rev-vdW-DF2 run on orthorhombic silver(II) fluoride, +3% equibiaxial strain in (001) finished: density of states within about 0.4 eV of the Fermi level = 0.519 states/eV per atom, energy relative to the unstrained cell = 7.916 meV/atom, mean in-plane stress, positive in tension = 3.360 GPa
HSEsol run on Pt2FeCuF12 in P-1 finished: theoretical band gap = 0.00 eV